{"formula": "melt-quenched amorphous InGaZnO4 (quench rate 3 K/ps)", "case": "Ga atom (bonded to 5 O; 3.39 Å from the defect) at an O vacancy (charge +2; the missing O was bonded to 3 In; nearest metals In at 2.2 Å, In at 2.3 Å, In at 2.4 Å, Zn at 2.8 Å and Ga at 3.4 Å)", "xc": "LAK on r2SCAN geometries", "remark": "such values missed their lab check; a learned potential made the glass; includes a lasting rearrangement of the glass", "C_Q (e²qQ/h) of ⁷¹Ga [MHz]": 22.0}